{"formula": "BaIr2BAs", "sg": "I4mm, no. 107", "case": "Ge replacing As, 1 in 5", "xc": "HSE06", "density of states within about 0.4 eV of the Fermi energy [states/eV per atom]": 0.275}
{"formula": "HfTi3Ta4Cr4", "sg": "P2/m", "xc": "SevenNet-0 (machine-learned potential)", "aggregate shear-wave velocity VS [km/s]": 1.918, "Debye characteristic temperature from elastic data [K]": 256.9}
{"formula": "YGa2", "sg": "P6/mmm, no. 191", "xc": "SCAN", "density of states within about 0.4 eV of the Fermi energy [states/eV per atom]": 0.394}
{"formula": "Pt2ZnGa2 (100) surface", "sg": "P4/mbm, no. 127", "case": "10.4 Å film", "xc": "r2SCAN+SOC", "computed VBM–CBM gap [eV]": 0.00}
{"formula": "Ti3Pd3Ge2Si", "sg": "P-62m", "case": "(10-10) surface, 22.6 Å film", "xc": "LDA", "electron work function [eV]": 4.01}
{"formula": "rutile (titanium(IV) oxide)", "case": "Cr replacing Ti, 1 in 8", "experiment": "undoped TiO2 (rutile, P42/mnm): band gap = 3.03 eV", "xc": "PBEsol", "remark": "doubtful", "computed largest spacing between adjacent energy levels near the Fermi level [eV]": 0.616}
{"formula": "BaIr2As2 (100) surface", "sg": "I4/mmm, no. 139", "case": "6.1 Å film", "xc": "r2SCAN+rVV10+SOC", "remark": "doubtful: it includes the strain energy of another functional's geometry", "surface energy γ [J m⁻²]": 1.27}
{"formula": "RhAuGa3 (110) surface", "sg": "C2/m, no. 12", "case": "4.4 Å film", "xc": "r2SCAN", "remark": "doubtful: the cells may differ in a second way, such as a distortion that only some of them made, so their differences needn't come from the stated change", "surface energy γ [J m⁻²]": 0.89}
{"formula": "MgCd7Si4", "sg": "P-43m, no. 215", "xc": "MS-PBEl", "formation enthalpy [eV atom⁻¹]": 0.22}
{"formula": "Hf2Zr2TiSe10", "sg": "Cm, no. 8", "case": "2D slab, 2 layers", "xc": "optPBE-vdW", "computed Eg^dir [eV]": 0.202}
{"formula": "CaCu2In (001) surface", "sg": "Pmma, no. 51", "case": "14.3 Å film", "xc": "MGGAC", "density of states within about 0.2 eV of the Fermi energy [states/eV per atom]": 0.500}
{"formula": "MnSnSe4", "sg": "C2/m, no. 12", "xc": "PBEsol+DMFT", "largest paramagnetic-state d-shell local moment at long times [μB]": 3.217, "max. instantaneous d moment [μB]": 3.441}
{"formula": "AgGaP2Se6", "sg": "C2, no. 5", "xc": "r2SCAN", "directionally averaged hole effective mass (harmonic mean) [m₀]": 0.690, "median energy of optical transitions [eV]": 4.733}
{"formula": "24R-carborundum", "case": "Cu replacing Si (site 5 of 8), 3.12% Cu", "xc": "r2SCAN", "lattice parameter a [Å]": 3.082, "c-axis lattice parameter [Å]": 60.56, "average distance from the dopant site to its 4 nearest neighbors [Å]": 2.003, "lattice volume change on a per-atom basis [%]": 0.419}
{"formula": "CsRbK4O2Cl2", "sg": "P4/m", "xc": "r2SCAN-L", "average volume per atom [Å3/atom]": 28.5}
{"formula": "TiVO4", "sg": "Pmma, no. 51", "xc": "MACE-MPA-0 (machine-learned potential)", "average volume per atom [Å3/atom]": 11.8}
{"formula": "Sb4Te3", "sg": "R-3m", "case": "Ca substituting for Sb (6-fold site), 1 in 16", "xc": "TM", "substitutional energy [eV]": -2.91}
{"formula": "copper(I) tetracyanoborate", "sg": "P-43m, no. 215", "case": "Ni replacing C, 1 in 16", "xc": "r2SCAN", "total spin magnetic moment of the cell [μB]": 2, "maximum local spin moment [μB]": 0.778}
{"formula": "Mg15Si", "sg": "P-6m2", "case": "neutral Si interstitial, 48-atom cell, Si-rich", "xc": "LDA", "remark": "doubtful: it includes the strain energy of another functional's geometry", "ΔEf [eV]": 0.34}
{"formula": "AgCu4In", "sg": "F-43m, no. 216", "case": "neutral In antisite on the Cu site, 24-atom cell, from the pure elements", "xc": "HSE06", "remark": "doubtful: it includes the strain energy of another functional's geometry", "ΔEf [eV]": 0.35}
{"formula": "hexagonal close-packed aluminium (10-11) surface", "case": "15.3 Å film", "experiment": "bulk Al (Fm-3m): band gap = 0 eV (a metal, no gap)", "xc": "r2SCAN", "computed VBM–CBM gap [eV]": 0.00}
{"formula": "Bi2O2Se", "sg": "C2/c", "case": "(001) surface, 8.6 Å film", "xc": "GW (G0W0@PBEsol)", "computed VBM–CBM gap [eV]": 3.04}
{"formula": "Hf2GaN (10-10) surface", "sg": "P63/mmc, no. 194", "case": "8.3 Å film", "xc": "r2SCAN+SOC", "electron work function [eV]": 4.02}
{"formula": "Pt2Si", "sg": "I4/mmm", "case": "Sb substituting for Pt, 6.25% Sb", "xc": "HSE06", "density of states within about 0.4 eV of the Fermi energy [states/eV per atom]": 0.279}
{"formula": "Fe2Ni3Cu (101) surface", "sg": "P4/mmm, no. 123", "case": "12.1 Å film", "xc": "HSE06", "computed VBM–CBM gap [eV]": 0.00}
{"formula": "LaMo2Si2C", "sg": "P4/mmm", "case": "N substituting for C, 25% N", "xc": "PBEsol+DMFT", "largest paramagnetic-state d-shell local moment at long times [μB]": 0.184, "max. instantaneous d moment [μB]": 1.742}
{"formula": "Ba4AuGa", "sg": "P4/mmm", "case": "La substituting for Ba (next to 5 Ba and 4 Ga), 1 in 16", "xc": "r2SCAN+SOC", "substitutional energy [eV]": -0.05}
{"formula": "Pb3Cd3S5Se", "sg": "P1, no. 1", "case": "neutral Se self-interstitial, 24-atom cell", "xc": "r2SCAN", "maximum host-atom displacement Δr_max [Å]": 2.192}
{"formula": "Zr4TiC4N", "sg": "Imm2, no. 44", "xc": "PET-OMat-S (machine-learned potential)", "Hill shear modulus [GPa]": 157.0, "Young's modulus E in the Hill approximation [GPa]": 381.6, "Γ-point frequency of the computational cell's topmost phonon branch [1/cm]": 630.8, "mixing energy relative to Ti5C4N and Zr5C4N in the Immm structure [meV/atom]": 34.91, "VRH Poisson's ratio": 0.215, "longitudinal sound velocity vl (polycrystalline) [km/s]": 8.237}
{"formula": "chalcopyrite copper indium disulfide", "sg": "I-42d, no. 122", "case": "B replacing Cu, 1 in 8", "xc": "HSE06", "remark": "doubtful", "substitutional energy [eV]": 3.46}
{"formula": "ZrIBr2", "sg": "Cmcm, no. 63", "xc": "rVV10", "density of states within about 0.4 eV of the Fermi energy [states/eV per atom]": 0.652}
{"formula": "ditin trisulfide", "case": "Cl replacing S (2-fold site) in a sheet, 1 in 18", "xc": "r2SCAN+D3(BJ)", "electron work function [eV]": 4.47}